{"compound": "TiSi₂TaC₄", "space_group": "P3m1, #156", "method": "PBE", "formation energy [eV per atom]": -0.01}